Calculations on a (110)-oriented surface of PbSrSe2 [P4/mmm] (9.2-Å-thick slab) with DFT-HSE06 yield an E_vac − E_VBM of 4.5 eV.
Calculations on Y2SiGeO7 [P4_3] with DFT-HSE06 yield a shear modulus (VRH average) of 65.89 GPa, an isotropic Young's modulus in the Voigt–Reuss–Hill (VRH) scheme of 172.4 GPa, a mixing enthalpy with respect to P43212 Y2Ge2O7 and P43212 Y2Si2O7 of 0.921 meV atom⁻¹, a ν_VRH of 0.308, a longitudinal wave speed cL in a polycrystal of 7.130 km/s and a polycrystalline shear wave velocity of 3.752 km/s.
With PBEsol+DMFT, we obtain for MnMgP [P4/nmm] a largest paramagnetic-state d-shell local moment at long times of 2.352 Bohr magnetons and a largest instantaneous d-shell magnetic moment of 2.826 Bohr magnetons.
With DFT-r2SCAN, we obtain for the neutral Va_Cl defect (site 1 of 2) in CoZr6Cl15 [Im-3m] (44-atom simulation cell, with respect to the elemental phases) a formation energy E_f of 3.9 eV.
Calculations on the neutral Va_Ge defect (site 4 of 12) in ordered Sn0.125Ge0.75Si0.125 [Cm] (simulation box of 32 atoms) with DFT-r2SCAN yield a mean radial displacement of the defect's first coordination shell (positive outward) of -0.492 Å and a largest host-atom relaxation distance of 1.574 Å.
Calculations on the Cd_Tl defect in Tl2Li5 [R-3m] (sublattice concentration 1/8) with DFT-r2SCAN yield a density of states N(E) averaged over approximately EF ± 0.4 eV of 0.334 states/eV per atom.
Calculations on a (010)-oriented surface of Ga2Sr2Ge [C2/m] (8.4-Å-thick slab) with DFT-PBEsol yield a density of states N(E) averaged over approximately EF ± 0.2 eV of 0.696 states/eV per atom.
With PBEsol0, we obtain for ordered Cs0.5Rb0.5H [Cmmm] (at a (110) biaxial strain of +1.2%) a computed largest spacing between adjacent energy levels near the Fermi level of 3.979 eV and a computed energy gap between occupied and unoccupied states of 3.979 eV.
Calculations on VTi2C [P6_3/mmc] with vdW-DF3-opt2 (remark: doubtful: it includes the strain energy of another functional's geometry) yield a ΔEf of -0.4 eV atom⁻¹.
Calculations on a (110)-oriented surface of PtFeTi2 [P4/mmm] (8.1-Å-thick slab) with DFT-HSE06 yield a WF of 4.3 eV.
Calculations on the neutral Va_Rb defect (next to 4 As, 2 Cs, 4 Cu and 5 Rb) in Cu2Rb3CsAs2 [Pm] (32-atom simulation cell, with respect to the elemental phases) with DFT-r2SCAN yield a formation energy E_f of 1.1 eV.
With DFT-PBEsol, we obtain for a (100)-oriented surface of SnNiSc [Pnma] (6.6-Å-thick slab) (remark: doubtful: this method may have relaxed the cell to another structure than the given one) a WF of 4.2 eV.
With BLYP, we obtain for a neutral Ti-on-Sr antisite in SrCuTiH6 [F-43m] (36-atom cell, from the pure elements) (remark: doubtful: it includes the strain energy of another functional's geometry) a formation energy E_f of 1.1 eV.
Calculations on MoHfSi [Pnma] with DFT-r2SCAN yield a computed band gap of 0.0 eV.
With DFT-r2SCAN, we obtain for the (100) surface of In4AlAsSb4 [Imm2] (9.0 Å film) an E_vac − E_VBM of 4.9 eV.
Calculations on the neutral Va_Ga defect (site 2 of 3) in Ga4NiRh3Ca2 [P-4m2] (simulation box of 30 atoms) with DFT-r2SCAN yield a mean radial displacement of the defect's first coordination shell (positive outward) of -0.182 Å and a largest host-atom relaxation distance of 0.183 Å.